With DFT-r2SCAN, we obtain for Ba1 Mn2 O6 Sr1 (P-6m2) (remark: not the ground state) a magnetization M of 0.60 Bohr magnetons per atom.
Calculations on In1 N2 Sc1 (P3m1) with DFT-r2SCAN (remark: doubtful) yield a hole effective mass mh* harmonically averaged over directions of 0.573 m_0.